Compound & Symmetry & System & Theory & Remark & Result \\
\hline
CaPb3Ge2O8 & C2, No. 5 & - & DFT-r2SCAN & - & ω_max(Γ) of the simulation cell 769.5 cm^-1 \\
MgScGa & Pnma & (001) surface, 12.4 Å film & BEEF-vdW & - & work function φ 4.06 eV \\
2H-CrS2 & P6_3/mmc, No. 194 & neutral S vacancy defect, 24-atom supercell, Cr-rich conditions & r²SCAN+rVV10 & doubtful: the cells may be in different spin or electronic states, so their differences needn't come from the stated change & energy of formation 0.43 eV \\
Hf5In3 & P63/mcm & Ta substituting for Hf (8-fold site), 1 in 20 & r²SCAN+SOC & doubtful: it includes the strain energy of another functional's geometry & substitution energy 0.34 eV \\
YNi2Cu & R-3m, No. 166 & (11-20) surface plane, film 4.0 angstroms in thickness & DFT-r2SCAN & - & work function φ 4.25 eV \\
SrMg2Bi2 & P-1, No. 2 & Y incorporated on the Sr sublattice, 1 of 5 replaced & DFT-r2SCAN & - & cell length a 4.671 angstrom; b-axis lattice constant 4.675 angstrom; c-axis lattice parameter 7.497 angstrom; average distance from the impurity site to the 6 nearest atoms 3.420 angstrom; volume change per atom -2.131 % \\
Co2PdNi2 & R-3m, No. 166 & (10-11) surface plane, film 4.4 angstroms in thickness & DFT-r2SCAN & - & avg. NN distance r_NN 2.386 angstrom; vertical distance between the film's topmost and bottommost nuclei 3.530 angstrom; minimum interatomic distance 2.328 angstrom \\
ZrTiAg & - & (101) film, about 10 Å thick, with Li for the outermost Ag & DFT-PBEsol & - & avg. NN distance r_NN 2.798 angstrom; vertical distance between the top and bottom atoms 9.240 angstrom; first-neighbor distance from a substitutional site to the film's host atoms 2.831 angstrom \\
Hf2S3Se & - & neutral Hf vacancy defect (next to 3 S and 3 Se) in a sheet, supercell size: 36 atoms & DFT-r2SCAN & doubtful: the moment doesn't fit the electron count, so bands are partly filled on this k-mesh & cell spin magnetic moment 1.499 μ_B; maximum atom-resolved spin moment 0.606 μ_B \\
ScGeSbTe4 & Cm, No. 8 & neutral Cu interstitial, vs. pure elements, 42 atoms/cell & DFT-r2SCAN & - & energy of formation 0.16 eV \\
TaNb2MoS8 & P-6m2, No. 187 & Sc incorporated on the Ta sublattice, 1 of 4 replaced & r²SCAN+D3(BJ) & doubtful: it includes the strain energy of another functional's geometry & substitution energy -1.01 eV \\
IrIn3 & Cmcm, No. 63 & Hg incorporated on the In sublattice (3-fold site), 1 of 18 replaced & DFT-HSE06 & - & D(E) averaged from about 0.4 eV below to about 0.4 eV above E_F 0.314 states/eV per atom \\
Ag4Sc4Cd3InAl4 & Immm, No. 71 & - & DFT-r2SCAN & - & ΔH_f -0.25 eV per atom \\
kutnohorite CaMnC2O6 & - & - & DFT-r2SCAN & - & maximum atom-resolved spin moment 4.571 μ_B \\
CsRbBa2AsSb & P4mm, No. 99 & - & MS2 & - & calculated band gap E_g 1.02 eV \\
Cu2I3 & Cc & (010) surface, 18.4 Å film & DFT-r2SCAN & - & work function φ 5.92 eV \\
Ge3Si & Pmc21 & neutral Ge vacancy (site 2 of 3), 32-atom cell & DFT-r2SCAN & doubtful: a label or description may not fit the structure that was computed & displacement d_max of the most displaced host atom 2.178 angstrom \\
Ta10Nb & C2/m, No. 12 & (001) surface plane, film 14.2 angstroms in thickness & DFT-HSE06 & - & D(E) averaged from about 0.2 eV below to about 0.2 eV above E_F 0.924 states/eV per atom \\
Ca6Pd5Ag & Cmmm, No. 65 & (010) surface plane, film 22.3 angstroms in thickness & DFT-HSE06 & doubtful & D(E) averaged from about 0.2 eV below to about 0.2 eV above E_F 0.272 states/eV per atom \\
La2Pt4GeSi3 & P-4m2, No. 115 & neutral antisite Pt on the Si sublattice (5-fold site), vs. pure elements, 30 atoms/cell & DFT-HSE06 & doubtful: it includes the strain energy of another functional's geometry & energy of formation 1.12 eV \\
Pb3Sn2SeTe4 & I4/mmm, No. 139 & (100) surface plane, film 6.7 angstroms in thickness & r²SCAN+SOC & doubtful: it includes the strain energy of another functional's geometry & surface energy σ 0.43 J/m2 \\
Ti2PtPdGe2 & Pm, No. 6 & neutral antisite Pd on the Pt sublattice (site 3 of 4), vs. pure elements, 48 atoms/cell & DFT-PBEsol & - & energy of formation 0.69 eV \\
InSbSe2 & R-3m, No. 166 & - & DFT-PBEsol & - & mean atomic volume 26.1 Å^3/atom \\
Hg2Zn2SeTe3 & P3m1 & neutral Hg vacancy (next to 1 Se and 3 Te), 32-atom cell & DFT-PBEsol & - & calculated HOMO-LUMO gap 0.000 eV \\